With HSE06, we obtain for rhombohedral Sn6Cu5Co (R-3) (remark: doubtful: it includes the strain energy of another functional's geometry) a formation energy from the elements of 0.03 eV atom⁻¹.
With MACE-MPA-0 (machine-learned potential), we obtain for CoIn2 (I4/mcm) a formation energy from the elements of -0.01 eV atom⁻¹.
Calculations on tetragonal NbTa4C5 (I4/m) with SevenNet-l3i5 (machine-learned potential) yield a formation energy from the elements of -0.61 eV atom⁻¹.
With r2SCAN, we obtain for monoclinic PtMnSe3S (Pm) (remark: doubtful: it includes the strain energy of another functional's geometry) a formation energy from the elements of -0.55 eV atom⁻¹.
Calculations on hexagonal Y2Mg6Ca (P6/mmm) with rVV10 (remark: doubtful: it includes the strain energy of another functional's geometry) yield a formation energy from the elements of -0.06 eV atom⁻¹.
Calculations on Ba6SeS4 (C2/m) with PET-OMAD-S (machine-learned potential) yield a formation energy from the elements of -1.86 eV atom⁻¹.
With r2SCAN, we obtain for BaSr2In3 (P4/mmm) a formation energy from the elements of -0.53 eV atom⁻¹.
Calculations on trigonal In4Se3S (P3m1) with vdW-DF-cx (remark: doubtful: it includes the strain energy of another functional's geometry) yield a formation energy from the elements of -0.51 eV atom⁻¹.
Calculations on tetragonal Fe2YBSi (I4mm) with PET-OMat-S (machine-learned potential) yield a formation energy from the elements of -0.50 eV atom⁻¹.
With HSE06, we obtain for Sc3Zn7Ga2 (C2/m) (remark: doubtful: it includes the strain energy of another functional's geometry) a formation energy from the elements of -0.30 eV atom⁻¹.
Calculations on orthorhombic Na4C4PN3 (Fmm2) with PET-OMat-S (machine-learned potential) yield a formation energy from the elements of -0.02 eV atom⁻¹.
Calculations on an isolated sheet of monoclinic TiHf3S2Se6 (C2) (layer number N = 1) with PET-OMAD-S+D3(BJ) (machine-learned potential) yield a formation energy from the elements of -1.18 eV atom⁻¹.